DFT results

Q: What does DFT-r2SCAN give for Al$_3$Cu$_2$Ru in P4/mmm, #123 (remark: doubtful)?
A: The density of states within about 0.4 eV of the Fermi level is 0.209 states/eV per atom.